compound; symmetry; theory; inverse range of the screening [Å⁻¹]
MgSe; P-43m; a fit to the RPA's screening (on r²SCAN's bands); 1.12
LiLuO2; I4_1/amd, tetragonal; a fit to the RPA's screening (on r²SCAN's bands); 1.40
fluorite-type BaCl2; -; a fit to the RPA's screening (on r²SCAN's bands); 1.27
Ca2SiO4; Fd-3m, cubic; a fit to the RPA's screening (on r²SCAN's bands); 1.45